* oxidative addition reaction Ir(acac)(CO) + CH₃OH → IrH(CH₃O)(acac)(CO) in the gas phase, acac: acetylacetonate: ωB97X-D3(BJ) ΔS‡(298 K, 1 bar) relative to separated reactants on the singlet surface -171.9 J/(mol K), ZPE(TS) − ΣZPE(isolated reactants) for the singlet path -5.7 kJ mol⁻¹
* bixbyite indium sesquioxide (space group Ia-3), vacancy on the In sublattice (V_In), In site with O coordination number 6 and average bond distance 2.19 Å, supercell moment 1 μB for charge 0, 0 μB for charge -1: HISS (remark: one charge is never the lowest (negative U); the host also self-traps holes; such barriers missed their lab check, and real ones can be far lower) ΔEb for hole capture, q = -1 (classical, from potential energy curves along the configuration coordinate) 0.21 eV, Marcus barrier for valence-band hole capture by the -1 charge state 0.16 eV
* N vacancy in a TiN(001)-electrode stack of amorphous SiO₂ holding 1.7 more O per nm², within the electrode, d = 4.2 Å from interface 1, site with 6 Ti bonds, 8.6×10¹³ cm^-2: PBEsol (remark: one site in one model; not checked against measurements) defect formation energy at the electrode Fermi level, referenced to N₂ molecules 2.98 eV
* gaseous MoOCl2⁻, doublet, anion of: dichlorooxomolybdenum: B2GP-PLYP-D3(BJ)//ωB97X-D3(BJ) relative electronic energy of the quartet state (doublet = 0) 0.33 eV
* bare tungsten(110), (cyclopentadienyl)tris(dimethylamido)hafnium adsorbed on a full inhibitor layer of diethyl sulfide (bound by Et2S → C2H5S* + C2H5*; 2.7 per nm²), 1.48 nm² supercell: optB88-vdW//r2SCAN+rVV10 (remark: not checked against measurements) E_ads of the molecule (negative = bound) -0.94 eV
* NH₃/NiSi(111) with mixed Ni/Si termination: RPBE//rev-vdW-DF2 (remark: the same calculation in rev-vdW-DF2 missed its lab check) adsorption energy ΔE_ads (exothermic negative) -0.72 eV
* HCOOH* → HCO* + OH* on Mo(110) precovered with 8.9 Cl atoms/nm², surface cell area 1.12 nm²: harmonic transition-state theory on RPBE//rev-vdW-DF2 (remark: the layer rearranges into a higher form than its reference, and a lower one may exist) log10(kf/s⁻¹) at 200 °C -13.0, log10(kf/s⁻¹) at 300 °C -9.0, log10(kf/s⁻¹) at 400 °C -6.2, log10 of the site-normalized backward rate constant in s⁻¹ at unit coverages, 300 °C 0.5, log10 of the reactive sticking coefficient at 300 °C, neglecting site blocking by the layer -25.2
* isolated slab with 5 metal-atom layers built from bulk P21/c Hf₀.₅Zr₀.₅O₂ in the (111) orientation, alternating Hf/Zr atomic layers, clean surfaces: r2SCAN+rVV10 (remark: not checked against measurements) average bond distance in metal layer 1 counting inward from the surface (mean of top and bottom) 2.107 angstrom, average bond distance in metal layer 2 counting inward from the surface (mean of top and bottom) 2.130 angstrom, average bond distance in metal layer 3 counting inward from the surface (mean of top and bottom) 2.131 angstrom
* vitreous Al₂SiO₅, one H2O molecule, site of lowest insertion energy in one supercell, nearest atom of the unperturbed glass 2.35 Å from its center, tightest contact H–O 1.55 Å, thermal motion neglected: r2SCAN+rVV10 (remark: a learned potential made the glass; for the intact gas, which may also react with the glass) ω_harm of the guest (highest mode, fixed host) 3680 cm^-1, 2nd highest harmonic eigenfrequency of the guest with the glass immobilised 2620 cm^-1, 3rd highest harmonic eigenfrequency of the guest with the glass immobilised 1630 cm^-1, 4th highest harmonic frequency of the guest (host atoms fixed) 910 cm^-1, 5th highest harmonic frequency of the guest (host atoms fixed) 850 cm^-1, 6th highest harmonic frequency of the guest (host atoms fixed) 510 cm^-1
* P21/c monoclinic ZrO₂ with cation-site V (12.5%) and anion-site N (6.25%), fully relaxed Zr₂₈V₄O₆₀N₄ supercell, one special quasi-random structure: HSE06 (remark: not checked against measurements) shortest lattice parameter of the pseudocubic cell 5.125 angstrom, intermediate pseudocubic lattice parameter 5.136 angstrom, long-axis lattice parameter of the pseudocubic cell 5.356 angstrom
* gaseous SiH2(NCO), name: dihydrido(isocyanato)silicon: ωB97X-D3(BJ) energy of zero-point vibrations 0.797 eV, lowest harmonic frequency 46 cm^-1, largest harmonic wavenumber 2398 cm^-1
* gaseous SiOBr⁺, singlet, cation of: bromooxosilicon: ωB97X-D3(BJ) harmonic vibrational frequency of mode 1 of 4 (ascending order) 199 cm^-1, harmonic vibrational frequency of mode 2 of 4 (ascending order) 200 cm^-1, harmonic vibrational frequency of mode 3 of 4 (ascending order) 470 cm^-1, harmonic vibrational frequency of mode 4 of 4 (ascending order) 1369 cm^-1